Computed values

According to rev-vdW-DF2, a single Ge atom adsorbed on the bare (001) surface of W2N in the tetragonal β-Mo2N structure (remark: the surface is metastable, as it has a lower form) has an adatom–W bond length (shortest) at the most stable site of 2.64 Å, a perpendicular height over the clean surface's highest atom, in the most favorable site of 1.39 Å, a q_Bader at the most stable adsorption site of -0.35 e and an absolute value of the Hirshfeld-projected spin moment on the adatom, most stable site of 0.00 μ_B. According to r2SCAN+rVV10, one adsorbed Mn atom on a (110)-oriented W substrate compressed by 3% along both in-plane directions has an adatom–W bond length (shortest) at the most stable site of 2.60 Å, a perpendicular height over the clean surface's highest atom, in the most favorable site of 2.09 Å, a q_Bader at the most stable adsorption site of 0.34 e and an absolute value of the Hirshfeld-projected spin moment on the adatom, most stable site of 4.26 μ_B.